Calculated properties

formula  space group  system  lab value  functional  result
beta-Pb3P2O8  -  +3% biaxial strain parallel to (11-20)  -  DFT-LDA  average electron effective mass 0.52 mₑ
Hf2Zr3C5  R-3m  -  -  DFT (PBE)  a 3.313 Å; lattice parameter c 40.58 Å; ρ 8.921 g cm⁻³; avg. NN distance rNN 2.339 Å; smallest first-neighbour distance of hafnium 2.329 Å; longest center-to-vertex distance in the Hf coordination polyhedron 2.333 Å
L12 Au3Ni  Pm-3m  at 2 GPa  -  DFT (PBEsol)  softest optical mode frequency at q = 0 (negative if unstable) 94.15 cm^-1
tetragonal PbTiO3  P4mm  -  formation enthalpy -1195 kJ/mol (298 K)  DFT (PBE)  formation energy per atom -2.31 eV/atom